First-principles data

Within r²SCAN, a P_N-Hᵢ pair in wurtzite gallium mononitride (P6₃mc) (charge state -1) (remark: such values missed their lab check, which had only other elements) is found to have an initial-state Ga 2p binding-energy shift from the perfect crystal (one atom 0.3 Å from the defect's centre) of -0.80 eV, an initial-state Ga 2p binding-energy shift from the perfect crystal (mean over 2 atoms 3.1 Å from the defect's centre, the lower in value of 2 sorts there) of -0.59 eV, an initial-state Ga 2p binding-energy shift from the perfect crystal (one atom 3.1 Å from the defect's centre, the higher in value of 2 sorts there) of -0.34 eV, an initial-state Ga 2p binding-energy shift from the perfect crystal (mean over 2 atoms 3.4 Å from the defect's centre) of -0.23 eV, an initial-state Ga 2p binding-energy shift from the perfect crystal (one atom 3.5 Å from the defect's centre) of -0.24 eV and an initial-state Ga 2p binding-energy shift from the perfect crystal (one atom 4.4 Å from the defect's centre) of -0.27 eV.